Simulation summary

Calculations on the (101) face of NaAgBeSiS4 [I-4] with r²SCAN yield a surface energy γ of 0.42 J/m^2.
Calculations on the (101) face of KAgGaAlO4 [Pc] with r²SCAN yield a surface energy γ of 0.92 J/m^2.
With r²SCAN, we obtain for the (041) face of Pd3Pb3Bi4 [Cmcm] a surface energy γ of 0.46 J/m^2.
Calculations on the (001) face of CuHg2Ga [I4/mcm] with r²SCAN yield a surface energy γ of 0.50 J/m^2.
Calculations on the (130) face of LaY3Hf3N8 [Cmc21] with r²SCAN yield a surface energy γ of 1.28 J/m^2.
With r²SCAN, we obtain for the (100) face of double perovskite tricalcium tellurate a surface energy γ of 1.41 J/m^2.
Calculations on the (0001) face of Ca3In2S4 [P-3m1] with r2SCAN+rVV10 yield a surface energy γ of 0.25 J/m^2.
With r²SCAN, we obtain for the (111) face of ThPtGe [F-43m] a surface energy γ of 1.54 J/m^2.
Calculations on the (100) face of Ta6Ni16Ge3As4 [I4/mmm] (spin-unpolarized) with r²SCAN yield a surface energy γ of 1.90 J/m^2.
With r²SCAN, we obtain for the (111) face of Ba2RhH6 [Fm-3m] a surface energy γ of 0.44 J/m^2.
Calculations on the (211) face of C15 HfW2 [Fd-3m] with GGA-PBEsol yield a surface energy γ of 3.39 J/m^2.
Calculations on the (10-12) surface of Ti2InN [P63/mmc] with r²SCAN yield a surface energy γ of 1.77 J/m^2.